First-principles data

* gaseous RuBr, name: ruthenium monobromide: ωB97M-V//ωB97X-D3(BJ) ground state multiplicity M 4
* gaseous MoO2(OiPr)⁺, cation of: isopropoxodioxomolybdenum: ωB97M-V//ωB97X-D3(BJ) ground state multiplicity M 1
* gaseous HfBr3: ωB97M-V//PBE0-D3(BJ) electronic ground-state spin multiplicity 2
* gaseous Cr(CO)3⁻, anion of: tricarbonylchromium: ωB97M-V//ωB97X-D3(BJ) (remark: a ground state's spin is unsure) ground state multiplicity M 6
* gaseous IrHCl3, name: trichlorohydridoiridium: ωB97M-V//ωB97X-D3(BJ) ground state multiplicity M 2
* gaseous ScCp2⁺, cation of: bis(cyclopentadienyl)scandium: ωB97M-V//ωB97X-D3(BJ) ground state multiplicity M 1
* gaseous Y(OH)2⁻, anion of: dihydroxoyttrium: ωB97M-V//ωB97X-D3(BJ) ground state multiplicity M 1
* gaseous IrI, name: iridium monoiodide: ωB97M-V//ωB97X-D3(BJ) ground state multiplicity M 3
* gaseous Mo(NH2)Cl4: ωB97M-V//ωB97X-D3(BJ) multiplicity of the most stable spin state 2
* gaseous TiCl3⁻, anion of: titanium trichloride: ωB97M-V//ωB97X-D3(BJ) ground state multiplicity M 3
* gaseous Mo(Me-amd)3, Me-amd: N,N'-dimethylacetamidinato: ωB97M-V//PBE0-D3(BJ) electronic ground-state spin multiplicity 4
* gaseous TiEtCl, name: chloro(ethyl)titanium: ωB97M-V//ωB97X-D3(BJ) ground state multiplicity M 3
* gaseous RuOCl3, name: trichlorooxoruthenium: ωB97M-V//ωB97X-D3(BJ) ground state multiplicity M 2
* gaseous Ru(CO)4(NH3)⁺, cation of: amminetetracarbonylruthenium: ωB97M-V//ωB97X-D3(BJ) ground state multiplicity M 2
* gaseous Hf(NH2)3⁺, cation of: triamidohafnium: ωB97M-V//ωB97X-D3(BJ) ground state multiplicity M 1
* gaseous W(NMe2), name: (dimethylamido)tungsten: ωB97M-V//ωB97X-D3(BJ) ground state multiplicity M 4
* gaseous GaHI⁺, cation of: hydridoiodogallium: ωB97M-V//ωB97X-D3(BJ) ground state multiplicity M 1
* gaseous CoHF⁺, cation of: fluorohydridocobalt: ωB97M-V//ωB97X-D3(BJ) (remark: spin-contaminated) ground state multiplicity M 3
* gaseous Ru(NH2)2⁻, anion of: diamidoruthenium: ωB97M-V//ωB97X-D3(BJ) (remark: a structure keeps a stray imaginary mode) ground state multiplicity M 4
* gaseous IrFCl3, name: trichlorofluoroiridium: ωB97M-V//ωB97X-D3(BJ) ground state multiplicity M 4
* gaseous Rh(cod)⁺, cation of: (1,5-cyclooctadiene)rhodium: ωB97M-V//ωB97X-D3(BJ) ground state multiplicity M 1
* gaseous MnH2⁺, rearranged, cation of: manganese dihydride: ωB97M-V//ωB97X-D3(BJ) ground state multiplicity M 5
* gaseous ReO(NMe2)⁻, anion of: (dimethylamido)oxorhenium: ωB97M-V//ωB97X-D3(BJ) ground state multiplicity M 2
* gaseous Re(OMe), name: methoxorhenium: ωB97M-V//ωB97X-D3(BJ) ground state multiplicity M 5
* gaseous Sc(SH)2⁻, anion of: bis(sulfanyl)scandium: ωB97M-V//ωB97X-D3(BJ) ground state multiplicity M 1
* gaseous MoSF3⁺, cation of: trifluorosulfidomolybdenum: ωB97M-V//ωB97X-D3(BJ) ground state multiplicity M 1
* gaseous NiHI⁻, anion of: hydridoiodonickel: ωB97M-V//ωB97X-D3(BJ) ground state multiplicity M 2
* gaseous RhH⁻, anion of: rhodium monohydride: ωB97M-V//ωB97X-D3(BJ) ground state multiplicity M 2
* gaseous AlH(OtBu)⁻, anion of: (tert-butoxo)hydridoaluminium: ωB97M-V//ωB97X-D3(BJ) ground state multiplicity M 1
* gaseous Ag(C5Me5): ωB97M-V//PBE0-D3(BJ) electronic ground-state spin multiplicity 1
* gaseous TaF3(NH2)⁺, cation of: amidotrifluorotantalum: ωB97M-V//ωB97X-D3(BJ) ground state multiplicity M 1
* gaseous Ta(NH2)4⁺, cation of: tetraamidotantalum: ωB97M-V//ωB97X-D3(BJ) ground state multiplicity M 1